With r2SCAN, we obtain for WV3N4 (tungsten vanadium nitride) [Cmm2] a resistivity ρ at 300 K of 10.7 μΩ-cm. Calculations on intermetallic TiMo2Al [F-43m] with r2SCAN yield a resistivity ρ at 300 K of 72.5 μΩ-cm. With PBEsol, we obtain for Y4O [Pm-3m] a resistivity ρ at 300 K of 50.4 μΩ-cm. With PBEsol, we obtain for TiV2Mo [Fm-3m] (remark: doubtful) a resistivity ρ at 300 K of 30.3 μΩ-cm.